formula	space group	case	method	remark	result
TaNbSb2O10	Amm2	-	DFT-PBEsol	without LO-TO splitting	highest zone-center phonon 955 cm⁻¹
RuIr	I4₁/amd	-	HSE03	-	computed band gap 0.00 eV
Ba2Al3GaTe8	P-42m	-	PET-OMAD-S (machine-learned potential)	-	shear modulus (Hill average) 14.25 GPa; Young's modulus (Hill average) 35.73 GPa; highest zone-centre vibration of the computed cell 342.8 cm⁻¹; energy of mixing from BaAl2Te4 and BaGa2Te4 in the P4/nbm structure -0.187 meV/atom; Poisson's ratio (Hill average) 0.253; longitudinal speed of sound in a polycrystal 2.916 km/s
PtNbGe	P6₃mc	-	SOGGA	-	density of states within about 0.2 eV of the Fermi level 0.680 states/eV per atom
ordered Cd₀.₂₅Hg₀.₇₅Te	Amm2	-	Stillinger-Weber (force field)	-	highest zone-centre vibration of the computed cell 211.8 cm⁻¹; energy of mixing from CdTe and HgTe in the P42/mnm structure -0.343 meV/atom
NiZr₃O	Cmcm	-	AM05	-	density of states within about 0.4 eV of the Fermi level 0.712 states/eV per atom
SnHfS₂Se₂	Cm	-4.5% strain along [001], no Poisson relaxation	DFT (LDA)	-	density of states within about 0.2 eV of the Fermi level 0.173 states/eV per atom
Sc₂Si	P4/nmm	-	DFT-HSE06	-	computed band gap 0.00 eV